{"formula": "hydroxylated α-Al2O3(0001), with 15.3 bridging OH per nm²", "case": "Al atom (in C4H10AlO3; bonded to 2 C and O, and to 2 O of the surface) of the adsorbed product of the step O-AlEt2* + O3 → O-AlEt(CH2CH2-OOOH)* (earlier: AlEt3 monomer binds at O-H and loses Et as C2H6), coverage 0.73 per nm²", "xc": "HSE06 ΔSCF on r2SCAN+rVV10 geometries", "remark": "its lab check passed, but had no case like this; the product may have lower forms", "core-level Al 2p3/2 binding-energy shift (relative to the substrate's own line) [eV]": -0.26}
{"formula": "F-covered AlN(0001) (3 F per 4 topmost Al)", "case": "surface Al atom (bonded to 3 N and F; 1.8 Å below the adsorbate-free surface's top heavy atom) beside intact adsorbed BCl3, coverage 1.00 per nm²", "xc": "r2SCAN ΔSCF on r2SCAN+rVV10 geometries", "remark": "its lab check passed, but had no case like this; the slab has an unscreened polarization field; the slab's own field lowers the top's lines by roughly 0.55 eV against the substrate's; a bond of the surface opens", "core-level Al 2p3/2 binding-energy shift (relative to the substrate's own line) [eV]": 0.91, "initial-state part of the Al 2p3/2 shift (relative to the substrate's own line) [eV]": 0.63}